crystal & space group & system & functional & remark & result \\
\hline
gas-phase reaction MoCl5 + Si(OH)(OSiH3)3 → Mo(OSi(OSiH3)3)Cl4 + HCl & - & second reactant: a molecular model of a lone silanol; surface modeled: silica & ωB97M-V//ωB97X-D3(BJ) & not checked against measurements & ΔH_rxn at 298 K -56.1 kJ mol⁻¹; ΔGr at 1 bar and 100 °C -31.3 kJ mol⁻¹; ΔGr at 1 bar and 200 °C -24.6 kJ mol⁻¹; ΔGr at 1 bar and 300 °C -18.0 kJ mol⁻¹; ΔGr at 1 bar and 400 °C -11.5 kJ mol⁻¹ \\
amorphous In-Ga-Zn-O (In:Ga:Zn = 1:1:4) & - & O atom (bonded to 2 Ga and 1 Zn; 3.66 Å from the defect) at an O vacancy (charge +2; the missing O was bonded to 1 In, 1 Ga and 2 Zn; nearest metals Zn at 1.7 Å, Zn at 2.1 Å, Ga at 2.3 Å, In at 2.7 Å and Zn at 3.1 Å) & LAK on r²SCAN geometries & such values missed their lab check; a learned potential made the glass & electric quadrupole coupling constant C_Q of the O-17 nucleus 5.12 MHz \\
fluorine substituting for oxygen in amorphous indium zinc oxide with In:Zn = 1:5 & - & O site, d(O–Zn) = 1.98, 2.01 Å and d(O–In) = 2.16, 2.23 Å in the pristine structure & HSE06 (relaxed in HSE06) & a learned potential made the glass; not checked against measurements; one site in one model; in a larger cell the conduction band may take its electrons & transition level (+/−) below Ec -0.88 eV \\
Ru(0001) (clean) & - & band of the wag of CH2 bonded to C and three Ru (mixed with the twist of CH2 bonded to C and three Ru; antisymmetric deformation of CH3 bonded to C; one mode per cell) at the reacting site before the step Et* + H* → C2H6 (earlier: C2H6 dissociates at a bond to H), A_cell = 1.0 nm² & DFT (PBEsol) & such values missed their lab check in r2SCAN+rVV10 & harmonic vibrational frequency 1466 1/cm \\
bare W(110) slab & - & HfCl4 adsorbed on a full inhibitor layer of (dimethylamino)dimethyl(octyl)silane (bound by SiMe2(nOct)(NMe2) → SiC11H26N* + CH3*; 1.3 per nm²), less one molecule per cell,, slab cell with a surface area of 1.48 nm² & optB88-vdW//r²SCAN+rVV10 & not checked against measurements & E_ads of the molecule (negative = bound) -2.26 eV \\
amorphous SiO2 with 4.1 OH per nm² & - & reaction O-H* + Hf(NMe2)4 → O-Hf(NMe2)3* + HNMe2 (Hf(NMe2)4 = tetrakis(dimethylamido)hafnium) at a full inhibitor layer of trimethoxy(phenyl)silane (bound by SiPh(OMe)3 + H* → SiC8H11O2* + CH4O; 2.1 per nm²), 1.45 nm² cell & r²SCAN+rVV10 & one patch of a glass that a learned potential made; the slab has a lower form & atoms-in-molecules (AIM) charge of the reacting O atom at the transition state -1.52 e; atoms-in-molecules (AIM) charge of the reacting H atom at the transition state 0.59 e; atoms-in-molecules (AIM) charge of the reacting Hf atom at the transition state 2.46 e; atoms-in-molecules (AIM) charge of the reacting N atom at the transition state -1.25 e \\
Si2H6 adsorbed on bare NiSi(010), in the setting Pnma, whose b is the shortest axis & - & coverage 0.89 per nm², intact & r²SCAN+rVV10 & the thin slab distorts; the surface is metastable, as it has a lower form; at best metastable, as a reacted form is lower in r2SCAN+rVV10; some Bader basins are ill defined & net Bader charge of the adsorbate 0.16 e \\
bare Cu(111) & - & O atom (bonded to Mo) of intact adsorbed MoO2Cl2, coverage 1.14 per nm² & PBEsol ΔSCF on r²SCAN+rVV10 geometries & its lab check passed, but had no case like this; partly dissociated, with a bond stretched by over 18%; at best metastable, as a reacted form is lower & O 1s core-level binding energy relative to EF (calibrated against one experimental peak) 529.99 eV \\
amorphous In-Ga-Zn-O (In:Ga:Zn = 5:1:3) & - & O atom (bonded to 3 In and 1 Zn; 3.42 Å from the defect) at an O vacancy holding one H (charge -1; as H on metal; the missing O was bonded to 3 In and 1 Zn; nearest metals In at 1.9 Å, Zn at 2.3 Å, In at 2.3 Å, In at 2.5 Å and In at 3.7 Å) & LAK on r²SCAN geometries & such values missed their lab check; a learned potential made the glass; it may ionize in a larger cell; metals trap two of the electrons, and in HSE06 such forms are almost never as stable as charge +1 & electric quadrupole coupling constant C_Q of the O-17 nucleus 0.53 MHz \\
amorphous HfO2 & - & reaction Hf-O + HBr → Hf-Br + H-O of one molecule with one Hf-O bond, at one 2.21 Å bond picked as typical, with the attacked Hf bonded to 6 O, and the leaving O to 4 Hf at angles of 92°, 97° and 121° to the bond & r²SCAN+rVV10 & this method missed its lab check on reaction energies; a learned potential made the glass; other bonds change too; the search is unsure in glasses with a metal; the molecule falls apart with no barrier; includes a lasting rearrangement of the glass & ΔG_rxn (25 °C, each gas at 1 bar) 2.13 eV; ΔG_rxn (400 °C, each gas at 1 bar) 2.75 eV; ΔG_rxn (900 °C, each gas at 1 bar) 3.56 eV \\
an isolated pair of neutral Na and Mn atoms & - & lowest electronic state found, relative to the separate atoms & scalar-relativistic r²SCAN & not checked against measurements & interaction energy at a separation of 0.15 Å 9538.4 eV; interaction energy at a separation of 0.2 Å 5429.6 eV; interaction energy at a separation of 0.25 Å 3405.3 eV; interaction energy at a separation of 0.3 Å 2305.8 eV; interaction energy at a separation of 0.35 Å 1597.0 eV; interaction energy at a separation of 0.4 Å 1101.6 eV \\
gas-phase reaction Ti(NEtMe)(OMe)3 → TiH(OMe)3 + MeN=CHMe & - & - & ωB97M-V//PBE0-D3(BJ) & not checked against measurements & enthalpy of reaction at 298 K 158.9 kJ mol⁻¹; reaction Gibbs free energy at 298 K and 1 bar 109 kJ mol⁻¹; reaction Gibbs free energy at 500 K and 1 bar 73 kJ mol⁻¹; reaction Gibbs free energy at 700 K and 1 bar 36 kJ mol⁻¹ \\
Pt(MeCp)Me3 adsorbed on bare C54-TiSi2(001) & - & molecularly adsorbed at 0.64 per nm² & r²SCAN+rVV10 & partly dissociated, with a bond stretched by over 18%; the thin slab distorts; the surface is metastable, as it has a lower form; at best metastable, as a reacted form is lower in r2SCAN+rVV10 & shortest interfacial C-Ti bond, adsorbate C to substrate Ti 2.23 angstrom; shortest interfacial Pt-Si bond, adsorbate Pt to substrate Si 2.41 angstrom; shortest interfacial H-Ti bond, adsorbate H to substrate Ti 2.11 angstrom; largest change in Pt–C bond distance upon adsorption 2.063 angstrom; largest Δd(C-C) on adsorption 0.044 angstrom; largest change in C–H bond distance upon adsorption 0.025 angstrom \\
splitting of chemisorbed HF into fluorine and hydrogen adatoms on Ir(211) pre-covered by fluorine at 14.6 atoms/nm² & - & lateral cell area: 1.09 nm² & harmonic transition-state theory on r²SCAN+rVV10//rev-vdW-DF2 & the same calculation in rev-vdW-DF2 missed its lab check on clean surfaces' barriers; the layer has a lower arrangement that the search missed; the layer rearranges into a higher form than its reference, and a lower one may exist; only an estimate, as no saddle converged & log10 of the unblocked reaction probability per gas-surface encounter at 300 °C (no blocking by the layer) -11.1 \\
rhombohedral LaAlO3 & - & Cu incorporated on the Al sublattice (CuAl), lowest-energy structure taken separately for each charge & HSE06 hybrid DFT & rough, as the host's stress is far from linear; not checked against measurements & dε(0/-1)/dP, referenced to the VBM 32 meV/GPa; d[EC − ε(0/-1)]/dP -41 meV/GPa \\
monoclinic ZrO2 & - & C interstitial (C_i), charge -1, spin 1/2, about C1 symmetry, nucleus: Zr with 7 O at 2.05 to 2.34 Å and 1 C at 2.47 Å, 2.47 Å from the atom with the most spin & DD-PBE0 on HSE06 geometries & this charge is never the stable one; the isotropic part is numerically unsure by about 3 MHz; the isotropic part lacks core polarization & a_iso(⁹¹Zr) 8.40 MHz \\
added carbon atom in amorphous W2N & - & mean of the supercells, without zero-point correction & r2SCAN meta-GGA & not checked against measurements; the glass itself settled at a site, which makes this unsure; for H in metallic glasses such barriers are mostly above the measured ones; a learned potential made the glass & activation barrier for diffusion 2.81 eV \\
substitutional chlorine at the oxygen site in a monoclinic HfO2(010) capacitor with two W(110) electrodes and 5.6 extra oxygen atoms per nm² & - & site coordinated to 2 Hf and 2 W, 2.1 Å from the electrode's surface plane at interface 1, 9.4×10¹³ cm⁻² & r2SCAN meta-GGA & one site in one model; the defect moves or rebonds away from this site; includes another atom's leaving its site; includes a wider rearrangement of the stack; not checked against measurements & formation energy at the metal gate Fermi level, chemical potentials from Cl2 and O2 molecules 3.92 eV \\
InGaZnO4 in the amorphous state & - & O atom (bonded to 2 In, 1 Ga and 1 Zn; 3.91 Å from the defect) at an O vacancy holding one H (charge +1; as H on metal; the missing O was bonded to 1 In, 1 Ga and 1 Zn; nearest metals In at 1.9 Å, Ga at 2.3 Å, Zn at 2.4 Å, In at 2.8 Å and In at 3.4 Å) & r2SCAN meta-GGA & such values missed their lab check; a learned potential made the glass & electric quadrupole coupling constant C_Q of the O-17 nucleus 2.71 MHz; EFG asymmetry parameter η 0.52 \\
amorphous In-Ga-Zn-O (In:Ga:Zn = 2:2:1) & - & O atom (bonded to 2 In and 1 Ga; 3.82 Å from the defect) at interstitial H (charge +1; as a hydroxyl; nearest metals Ga at 2.4 Å, In at 2.5 Å, Ga at 2.7 Å, Ga at 2.8 Å and In at 3.2 Å) & r2SCAN meta-GGA & not checked against measurements; a learned potential made the glass; without the cell's charged background, about 0.2 eV higher per unit of positive charge; with the core hole its sign may differ & initial-state contribution to the O 1s binding energy shift from the average over O atoms in the defect-free film -0.47 eV; O 1s binding energy shift without final-state effects, relative to the same atom in the absence of the defect 0.15 eV \\
c-Ge (Fd-3m) at a substitutional Bi doping level of 8.1×10²⁰ cm⁻³ (atomic fraction 1.85%) & - & periodically repeated neutral dopants, lattice constants fixed at the undoped r2SCAN values, no SOC, L-point conduction band edge & LAK on r²SCAN geometries & not checked against measurements; the sampled k-points may miss some valleys & Fermi level position above the CBM (pristine host, same electron density, compensating jellium) 0.397 eV \\
Mo(C6H6)2 on the Si(100)-(2×1):H surface, one H on every dimer atom & - & molecularly adsorbed at 0.85 per nm² & rev-vdW-DF2//r²SCAN+rVV10 & not checked against measurements; the gap nearly closes, so it's sensitive to the cell and method & binding energy to the surface (negative if bound) -0.57 eV \\
amorphous Al2O3 with 7.2 OH per 100 Å² of surface & - & MoO2Cl2 adsorbed on a full inhibitor layer of butyl(dimethylamino)dimethylsilane (bound by SiMe2(nBu)(NMe2) + H* → SiC6H15* + C2H7N; 2.7 per nm²), less one molecule per cell,, slab cell with a surface area of 1.11 nm² & transition-state theory on HSE06-D3(BJ)//r²SCAN+rVV10 & not checked against measurements; one patch of a glass that a learned potential made; the reference layer relaxed to a lower form; the slab has a lower form; with estimated vibrations & activation energy for molecular desorption from the Arrhenius equation at 400 °C 1.14 eV; log10 k_des (k_des in s⁻¹) for desorption of the intact molecule at 250 °C 7.3; log10 k_des (k_des in s⁻¹) for desorption of the intact molecule at 400 °C 9.8; log10 k_des (k_des in s⁻¹) for desorption of the intact molecule at 550 °C 11.3 \\
GaAs & - & Si–vacancy complex (SiGa–VGa), charge -2, atom: As with 1 Si at 2.36 Å and 2 Ga at 2.46 Å, 2.3 Å from the defect & PBEsol ΔSCF on r²SCAN geometries & such values missed their lab check; one k-point can split like atoms by about 0.3 eV & EB(As 3d) − EB(As 3d, perfect crystal) -0.65 eV \\
the reaction CHNH* → CH* + NH* on Al-terminated θ-CuAl2(001) & - & - & RPBE//rev-vdW-DF2 & not checked against measurements & reaction energy with each species adsorbed separately -1.42 eV \\
gas-phase DI channel e⁻ + Si(O)HBr → 2e⁻ + SiHBr⁺ + O & - & - & CCSD(T)//ωB97X-D3(BJ) & not checked against measurements & thermochemical threshold at 0 K 15.02 eV \\
zb-ZnO:Cd with Cd on 25% of cation sites & - & zero pressure, one Zn36Cd12O48 SQS & HSE06 on r²SCAN+rVV10 geometries & not checked against measurements & VBM relative to wurtzite, aligned at the anions 0.00 eV; CBO with respect to the wurtzite phase (anion-aligned, positive if higher than in wurtzite) -0.12 eV \\
the reactant complex of the gas-phase abstraction Ni(tmeda)Cl2 + H → Ni(CH3N(CH2)CH2CH2N(CH3)CH3)Cl2 + H2 & - & doublet; tmeda: tetramethylethylenediamine & PBE0-D3(BJ)//ωB97X-D3(BJ) & not checked against measurements & H_rel (298 K, separated reactants as zero) -98.1 kJ mol⁻¹ \\
InAl7N8 & Cm & Bi on Al's site, an ordered alloy, on the 2a site with 4 N neighbours at a mean 1.91 Å & DD-RSH-CAM & - & closest bismuth–nitrogen distance, charge state -1 2.26 angstrom; displacement of Bi from the lattice site in charge state -1 0.16 angstrom; closest bismuth–nitrogen distance, charge state -2 2.32 angstrom; displacement of Bi from the lattice site in charge state -2 0.29 angstrom \\
InP & F-43m & in shear on (001) along [100], other stresses relaxed & DFT (PBEsol) & - & true shear stress τ at γ = 1.4% 0.60 GPa; true shear stress τ at γ = 3.5% 1.51 GPa; true shear stress τ at γ = 7% 3.01 GPa; true shear stress τ at γ = 10.5% 4.48 GPa; true shear stress τ at γ = 14% 5.92 GPa; true shear stress τ at γ = 17.5% 7.29 GPa \\
(001)-oriented ferroelectric PbTiO3 film (P4mm) sandwiched between short-circuited iridium-terminated IrAl(001) electrodes & - & 17 cation layers, TiO2-terminated, CsCl-type IrAl strained to match the film, abrupt interfaces, single domain & LDA on r²SCAN+rVV10 geometries & the same calculation in r2SCAN+rVV10 missed its lab check; the electrode is strained by up to 8.3%; carriers spilled into the film in r2SCAN+rVV10, so barriers and fields reflect a pinned band edge, not the interface; includes any change in the interface's bonding & ΔφBn on switching P from pointing toward the electrode to pointing away from it 0.74 eV \\
gas-phase reaction Si(CH3)3(NHSi(CH3)3) + cyclo[NHSiH2NHSiH2] → Si(CH3)3(cyclo[NSiH2NHSiH2]) + Si(CH3)3(NH2) & - & second reactant: a molecular model of a silazane ring of two Si; surface modeled: silicon nitride & ωB97X-D3(BJ) & - & length of the reacting Si–N bond in the first reactant 1.73 angstrom; first-reactant Mayer bond order for the Si–N bond that undergoes reaction 1.08; partial charge on the reacting silicon atom of the first reactant (Hirshfeld) 0.42 e \\